{"formula": "a 3-atom W cluster on bare AlN(10-10)", "case": "lowest flat-lying form", "xc": "r2SCAN+rVV10", "shortest intracluster W–W distance [Å]": 2.33, "shortest bond length to surface N [Å]": 2.02, "net Bader charge of the cluster [e]": -0.12, "net spin magnetization of the cluster by Hirshfeld partitioning [Bohr magnetons]": 1.6, "adhesion energy relative to the free cluster frozen in its supported geometry (positive = bound) [eV]": 7.46}
{"formula": "supported W_5 cluster on hydroxylated α-Al2O3(0001) at a bridging-OH density of 15.3 nm⁻²", "case": "energetically best arrangement flat on the substrate", "xc": "r2SCAN+rVV10", "remark": "may include a change of the surface itself", "shortest intracluster W–W distance [Å]": 2.25, "shortest bond length to surface O [Å]": 2.18, "net Bader charge of the cluster [e]": 0.32, "net spin magnetization of the cluster by Hirshfeld partitioning [Bohr magnetons]": 0.0, "adhesion energy relative to the free cluster frozen in its supported geometry (positive = bound) [eV]": 2.64}
{"formula": "5-atom W cluster on the TiN(111) surface terminated with a monolayer of NH substituting for the next N layer", "case": "energetically best arrangement flat on the substrate", "xc": "r2SCAN+rVV10", "remark": "an idealized termination", "shortest intracluster W–W distance [Å]": 2.34, "shortest bond length to surface N [Å]": 1.97, "net Bader charge of the cluster [e]": 2.09, "net spin magnetization of the cluster by Hirshfeld partitioning [Bohr magnetons]": 1.9, "adhesion energy relative to the free cluster frozen in its supported geometry (positive = bound) [eV]": 5.42}
{"formula": "W_2/α-cristobalite SiO2(101) with 4.9 single Si–OH groups per nm²", "case": "most stable 3D or vertical isomer", "xc": "r2SCAN+rVV10", "shortest intracluster W–W distance [Å]": 2.11, "shortest bond length to surface H [Å]": 2.36, "net Bader charge of the cluster [e]": 0.21, "net spin magnetization of the cluster by Hirshfeld partitioning [Bohr magnetons]": 0.3, "adhesion energy relative to the free cluster frozen in its supported geometry (positive = bound) [eV]": 1.30}